{"compound": "Ga₂Pd₃Sr₂", "space_group": "No. 12", "method": "DFT-r2SCAN", "spectral extent of optical hyperbolicity [eV]": 0.00, "interband ε_2 averaged over 800–2500 nm": 29}